| formula | system | functional | remark | solution energy (taking up rock-salt BaO and giving off monoclinic HfO2) [eV per Ba] |
|---|---|---|---|---|
| polar o-phase (Pca21) HfO₂ (001) film with 6 layers of metal ions and vacuum on both sides | c polar, 52 Å² 1×2 cell, 2 × (OH⁻ on the P+ surface, H⁺ on the P− surface), 1 Ba replacing Hf in the outermost cation layer at P+, 1 oxygen vacancy per cell | one-shot HSE06 on r²SCAN+rVV10 orbitals and geometries | not checked against measurements | -1.886 |